Calculated properties

HSE06 gives a vacancy–hafnium defect pair (Vac_O–Hf_La) in hexagonal La₂O₃ a binding energy (> 0 is attractive) for Hf_La (q = +1) + Vac_O (q = +2) -> (Hf_La–Vac_O) (q = +3) of 0.61 eV, a binding energy (> 0 is attractive) for Hf_La (q = +1) + Vac_O (q = +1) -> (Hf_La–Vac_O) (q = +2) of 0.21 eV and a binding energy (> 0 is attractive) for Hf_La (q = +1) + Vac_O (q = 0) -> (Hf_La–Vac_O) (q = +1) of 0.16 eV.
r²SCAN gives the NbRhGe(001) surface (Pnma) (terminated by Rh over Ge) a direction-averaged surface stress (tensile positive) of 3.6 N/m.